With rev-vdW-DF2, we obtain for atomic H on the Ni-terminated δ-Ni2Si(100) surface (axes b < a < c, the most weakly bound atom of an adsorbed layer of 9.6 H atoms/nm² (5 per cell), with the others left on the surface, most stable site) (remark: metastable, as a structure with two adatoms bonded lies lower) a lowest of three vibrational eigenfrequencies with only the H atom free to move of 415 1/cm, a vibrational wavenumber of H in the frozen host (intermediate mode of three) of 1095 1/cm and a frozen-host frequency of the hardest of the three vibrational modes of the hydrogen atom of 1530 1/cm.